Crystal, Symmetry, Functional, Result
SrGeTeO6, P312, "r²SCAN (on a learned potential's structures, which DFT didn't relax again where its forces were small, with any size correction from that potential's own relaxations)", interstitial Cu migration barrier along the lowest-energy path 0.582 eV
CaFe2O4-type CaGa₂O₄, -, r²SCAN+rVV10, magnetic moment 0.00 Bohr magnetons per atom